First-principles data

According to PBE+D4, the (100) surface of CsRbO2 (Imm2) (6.3 Å film) (remark: doubtful: it includes the strain energy of another functional's geometry) has a surface formation energy of 0.4 J/m².

According to vdW-DF-C09, tetragonal NiCoFe2 (P4/mmm, tetragonal) has a density of states N(E) averaged over approximately EF ± 0.2 eV of 1.440 states/eV per atom, a ⟨vF⟩ of 2.314 10⁵ m/s, a spin polarisation in the vicinity of the Fermi level of 41.86 % and a largest atomic spin magnetic moment of 1.960 μB.